Simulation summary

Interstitial Ta in diamond cubic Si (space group Fd-3m) (charge +2, spin 3/2, about Td symmetry, nucleus: Si with 4 Si at 2.35 to 2.36 Å, 9.73 Å from the atom with the most spin, mean of 12 alike) was studied in r²SCAN on HSE06 geometries (remark: sensitive to the k-mesh; the isotropic part lacks core polarization), where its isotropic HFCC of ²⁹Si equals -1.13 MHz and its anisotropic part b of the silicon-29 hyperfine interaction (where A∥ = a + 2b) equals -0.15 MHz.
Within r²SCAN on HSE06 geometries, Hf on the Si site (HfSi) in beta-silicon nitride (charge -1, spin 1/2, about Cs symmetry, nucleus: Si with 4 N at 1.72 to 1.74 Å, 4.6 Å from the atom with the most spin) (remark: the isotropic part lacks core polarization) is found to have an isotropic HFCC of ²⁹Si of -72.9 MHz and an anisotropic part b of the silicon-29 hyperfine interaction (where A∥ = a + 2b) of -4.00 MHz.
A C–C defect pair (C_{i}–C_{i}) in 4H-silicon carbide (space group P63mc, hexagonal) (4H polytype, charge +1, spin 1/2, about Cs symmetry, nucleus: Si with 4 C at 1.86 to 1.89 Å, 2.8 Å from the atom with the most spin) was studied in r²SCAN on HSE06 geometries (remark: the isotropic part lacks core polarization), where its isotropic HFCC of ²⁹Si equals -36.9 MHz and its anisotropic part b of the silicon-29 hyperfine interaction (where A∥ = a + 2b) equals -4.36 MHz.
Within PBEsol on HSE06 geometries, a B–Mg defect pair (BSi–MgSi) in quartz (silica) (space group P3221, trigonal) (charge 0, spin 1/2, about C1 symmetry, nucleus: Si with 4 O at 1.56 to 1.64 Å, 4.0 Å from the atom with the most spin) (remark: the isotropic part lacks core polarization) is found to have an isotropic HFCC of ²⁹Si of 0.20 MHz and an anisotropic part b of the silicon-29 hyperfine interaction (where A∥ = a + 2b) of -0.26 MHz.